## YAG (Y3Al5O12) [Ia-3d], interstitial Ar, in the growth that favours it most, with chemical potentials relative to the elements of 0 eV for Ar
r²SCAN with HSE06 band edges results
remark: a lower state may be missing; the guest may have taken a host atom's site; not checked against measurements
formation energy at the VBM for charge state +2: 3.11 eV

## HfO2 [Pca21], W on Hf's site, charge +1, spin 1/2, about C1 symmetry, nucleus: O with 1 W at 1.93 Å and 2 Hf at 2.21 to 2.22 Å, 1.93 Å from the atom with the most spin
r²SCAN on HSE06 geometries results
remark: the electron may be partly the host's own; in a test radical the isotropic part was over 25% off the all-electron value
¹⁷O A_iso: -5.31 MHz
anisotropic part b of the ¹⁷O hyperfine interaction (A∥ = a_iso + 2b): -9.33 MHz

## clean AlAs(001) in its c(4×4)-β reconstruction, reaction PH3(g) → PH2* + H* (dissociative adsorption) at the two atoms of one dimer (bare As and bare As), centre dimer within its dimer block, A = 1.28 nm²
r²SCAN+rVV10 results
remark: other bonds change too
zero-point correction to the reaction energy from the separated reactants to the product: 0.02 eV

## amorphous oxide of In and Ga in the atomic ratio 1:5, In atom (bonded to 6 O; 2.56 Å from the defect) at interstitial H (charge -1; as a hydroxyl; nearest metals Ga at 2.2 Å, In at 2.6 Å, Ga at 2.8 Å, Ga at 2.8 Å and Ga at 3.1 Å)
r2SCAN meta-GGA results
remark: not checked against measurements; a learned potential made the glass; metals trap two of the electrons, and in HSE06 such forms are almost never as stable as charge +1; includes a lasting rearrangement of the glass; without the cell's charged background, about 0.2 eV higher per unit of positive charge; with the core hole its sign may differ
initial-state In 1s core-level shift (CLS) from the mean In binding energy in the defect-free film: -0.81 eV
defect-induced initial-state shift in the In 1s binding energy of the same atom: -0.24 eV

## 4H-silicon carbide, O in an interstitial position adjacent to interstitial C, 4H polytype, charge -1, Cs symmetry, local vibrational mode: the highest of 5 found about its light atoms, mainly a stretch of C-C
RPBE at r²SCAN's lattice results
harm. freq.: 1380 cm⁻¹

## one Br atom on free-standing monolayer h-BN with a six-atom hole (one ring) whose 6 rim atoms each carry one H, at the transition state for passing through
r²SCAN+rVV10 results
remark: within the noise
harmonic wavenumber of the guest with the sheet held still, 3rd highest mode, negative if imaginary: -18 cm⁻¹

## amorphous InGaZnO4 with 6.9 OH per nm², C atom (in C2H7OSn; bonded to 3 H and Sn; one of 2 alike) of the adsorbed product of the step O-SnMe3* + H2O → O-SnMe2(OH)* + CH4 (earlier: SnMe4 binds at O-H and loses Me as CH4), coverage 0.86 per nm²
r²SCAN on r²SCAN+rVV10 geometries results
remark: one small patch, and a learned potential made the glass; the surface is metastable, as it has a lower form; the product may have lower forms
ground-state q_Bader(C): -0.47 e
final-state Bader charge of C, including the core-hole charge: -1.23 e
adsorbate Bader electron gain in the core-hole state (overstates charge transfer): 0.14

## hydroxylated α-Al2O3(0001) surface with 15.3 bridging OH groups per nm², band of the antisymmetric C-H stretch of CH3 bonded to C (mixed with the C-H stretch of CH2 bonded to two C; 2 modes per cell) at the reacting site after the step O-H* + Si(nPr)Cl3 → O-Si(nPr)Cl2* + HCl, cell area 1.4 nm²
r²SCAN+rVV10 results
remark: the product may have lower forms
average bond length for the stretching mode: 1.096 Å
k∥ (Cartesian, interatomic, along the bond): 29.1 eV/Å²
weight of the assigned motion in the band: 72 %